Task: estimate the SevenNet-0+D3(BJ) (machine-learned potential) result for a neutral Zn vacancy (site 4 of 6) in ordered ZnSe0.125Te0.875 (No. 8) (32-atom cell, from the pure elements).
Answer: formation energy E_f 1.49 eV

Task: estimate the MS0 result for a neutral H vacancy in H6NiSr (No. 166) (32-atom cell, from the pure elements) (remark: doubtful: it includes the strain energy of another functional's geometry).
Answer: formation energy E_f 0.71 eV

Task: estimate the r2SCAN result for a neutral Ir vacancy (site 2 of 2) in B2Ir3 (No. 43) (30-atom cell, B-rich).
Answer: formation energy E_f 1.67 eV

Task: estimate the r2SCAN result for a neutral As vacancy (site 2 of 2) in Ga2Al2PAs3 (Pmm2) (32-atom cell, from the pure elements).
Answer: formation energy E_f 4.24 eV

Q: What does r2SCAN give for a neutral In vacancy in NbPt6In (P4/mmm) (32-atom cell, from the pure elements)?
A: The formation energy E_f is 2.23 eV.

Q: What does HSE06 give for a neutral Se vacancy (site 1 of 2) in Cd5MgSe2Te4 (No. 156) (36-atom cell, from the pure elements) (remark: doubtful: it includes the strain energy of another functional's geometry)?
A: The formation energy E_f is 3.29 eV.

Q: What does BLYP give for a neutral Sb-on-In antisite (site 3 of 4) in In3As2Sb (Pmm2) (24-atom cell, from the pure elements) (remark: doubtful: it includes the strain energy of another functional's geometry)?
A: The formation energy E_f is 1.63 eV.

Task: estimate the PET-OMat-S (machine-learned potential) result for a neutral Si interstitial in SnSi3C2Ge2 (Fmm2) (32-atom cell, from the pure elements).
Answer: formation energy E_f 1.59 eV

Task: estimate the r2SCAN result for neutral H in an interstitial position in CuNbSe2 (No. 186) (32-atom cell, from the pure elements).
Answer: formation energy E_f 0.73 eV

Q: What does OFR2 give for a neutral Ni vacancy (11-fold site) in LaNi4Pd (No. 65) (36-atom cell, from the pure elements) (remark: doubtful: it includes the strain energy of another functional's geometry)?
A: The formation energy E_f is 0.88 eV.

Task: estimate the HSE06 result for a neutral Ga vacancy (next to 2 Ca, 8 Ga and 2 Ni) in CaGa4Ni (No. 51) (24-atom cell, from the pure elements) (remark: doubtful: it includes the strain energy of another functional's geometry).
Answer: formation energy E_f 0.07 eV

Q: What does vdW-DF2 give for a neutral In vacancy (site 3 of 6) in AlAs2In6Sb5 (No. 8) (42-atom cell, from the pure elements) (remark: doubtful: it includes the strain energy of another functional's geometry)?
A: The formation energy E_f is 0.27 eV.

Q: What does PET-OMat-S (machine-learned potential) give for a neutral Ag vacancy (next to 6 Ag and 6 Cu) in Ag7Cu2 (No. 148) (36-atom cell, Cu-rich)?
A: The formation energy E_f is 0.80 eV.

Task: estimate the r2SCAN+D4 result for a neutral Rb vacancy (8-fold site) in Rb2As3 (Fmmm) (30-atom cell, Rb-rich).
Answer: formation energy E_f 2.08 eV

Task: estimate the HSE06 result for a neutral N vacancy (site 5 of 6) in HfN6NbTi4 (No. 156) (48-atom cell, from the pure elements) (remark: doubtful: it includes the strain energy of another functional's geometry).
Answer: formation energy E_f 1.93 eV

Task: estimate the MACE-MPA-0 (machine-learned potential) result for a neutral Pd-on-Y antisite in GaPdY2 (No. 225) (32-atom cell, from the pure elements).
Answer: formation energy E_f 0.67 eV

Q: What does PBEsol give for a neutral F vacancy in BFKO4P (No. 9) (48-atom cell, from the pure elements) (remark: doubtful: the cell isn't fully relaxed)?
A: The formation energy E_f is 6.39 eV.

Q: What does HSE06 give for a neutral Cd vacancy (site 1 of 3) in Cd3Zn4S7 (Cm) (28-atom cell, from the pure elements) (remark: doubtful: it includes the strain energy of another functional's geometry)?
A: The formation energy E_f is 5.06 eV.

Q: What does r2SCAN give for a neutral Br vacancy in BrCl5Rb2V (No. 107) (36-atom cell, from the pure elements) (remark: doubtful: the run may have ended in a false, metastable or unconverged electronic or spin state)?
A: The formation energy E_f is 0.29 eV.

Task: estimate the PET-OMat-S (machine-learned potential) result for the neutral Sb self-interstitial in AlIn6Sb7 (No. 146) (42-atom cell, from the pure elements).
Answer: formation energy E_f 2.20 eV

Task: estimate the HSE06 result for a neutral Ag vacancy in AgCaH6Rh (No. 216) (72-atom cell, from the pure elements) (remark: doubtful: it includes the strain energy of another functional's geometry).
Answer: formation energy E_f 2.51 eV

Q: What does optB88-vdW give for a neutral S vacancy (site 2 of 3) in a sheet of S3SeSnTi (36-atom cell, from the pure elements) (remark: doubtful: it includes the strain energy of another functional's geometry)?
A: The formation energy E_f is 0.14 eV.

Q: What does r2SCAN+rVV10 give for a neutral Si-on-Ni antisite (site 2 of 5) in CoNi5Si6 (Pmm2) (48-atom cell, from the pure elements) (remark: doubtful: it includes the strain energy of another functional's geometry)?
A: The formation energy E_f is 3.32 eV.

Task: estimate the r2SCAN+SOC result for a neutral Hg vacancy (site 2 of 7) in ordered Hg0.875Zn0.125Se0.375Te0.625 (No. 8) (48-atom cell, from the pure elements) (remark: doubtful: it includes the strain energy of another functional's geometry).
Answer: formation energy E_f 1.84 eV

Task: estimate the PET-OMat-S (machine-learned potential) result for a neutral H interstitial in IrPd3Ni4Si8 (Cm) (32-atom cell, from the pure elements).
Answer: formation energy E_f 0.78 eV

Q: What does WC give for a neutral Bi-on-Au antisite in PdAuBi6 (R-3) (32-atom cell, from the pure elements) (remark: doubtful: it includes the strain energy of another functional's geometry)?
A: The formation energy E_f is 0.45 eV.

Task: estimate the HSE06 result for a neutral Bi vacancy in CaBi2O6 (P42/mnm) (36-atom cell, from the pure elements) (remark: doubtful: it includes the strain energy of another functional's geometry).
Answer: formation energy E_f 10.42 eV

Q: What does r2SCAN+rVV10 give for a neutral Ge-on-Se antisite (site 2 of 7) in SnGe7Se7Te (Pm) (32-atom cell, from the pure elements)?
A: The formation energy E_f is 2.18 eV.

Task: estimate the PET-MAD-S 1.6 (machine-learned potential) result for a neutral Cu vacancy in Li2CuAs (P-3m1) (32-atom cell, from the pure elements).
Answer: formation energy E_f 0.39 eV

Q: What does PET-OMat-S (machine-learned potential) give for a neutral Mn vacancy in MnNi2Pd (No. 123) (32-atom cell, from the pure elements)?
A: The formation energy E_f is 2.11 eV.

Task: estimate the r2SCAN result for a neutral Ga-on-Hf antisite in Ga5Hf2Mo (No. 139) (32-atom cell, from the pure elements).
Answer: formation energy E_f 1.89 eV

Q: What does PBEsol give for a neutral Cu vacancy (site 2 of 2) in Cu6LaPd6 (No. 12) (26-atom cell, from the pure elements)?
A: The formation energy E_f is 1.34 eV.